Au2 Ge4 Pd2 Sr3 [Immm, No. 71]; DFT-r2SCAN; width of hyperbolic range: 0.36 eV; mean interband ε2 from 800 to 2500 nm: 29
PtSi [I4/mcm]; DFT-r2SCAN; width of hyperbolic range: 0.00 eV; mean interband ε2 from 800 to 2500 nm: 14
Sr2Ir3PdGe4 [P-4m2]; DFT-r2SCAN; width of hyperbolic range: 0.00 eV; mean interband ε2 from 800 to 2500 nm: 45
La2Pt2In [P4/mbm]; DFT-r2SCAN; width of hyperbolic range: 0.00 eV; mean interband ε2 from 800 to 2500 nm: 37
Cu1 Mg3 Ni2 [Cmmm, No. 65]; DFT-r2SCAN; width of hyperbolic range: 0.00 eV; mean interband ε2 from 800 to 2500 nm: 24
Ni3 Sc3 Zn8 [Immm, No. 71]; DFT-r2SCAN; width of hyperbolic range: 0.00 eV; mean interband ε2 from 800 to 2500 nm: 51
Ga3 Ni1 Y2 [Pmm2, No. 25]; DFT-r2SCAN; width of hyperbolic range: 0.00 eV; mean interband ε2 from 800 to 2500 nm: 29
Pd2Cu5Si [Pbam]; DFT-r2SCAN; width of hyperbolic range: 0.00 eV; mean interband ε2 from 800 to 2500 nm: 47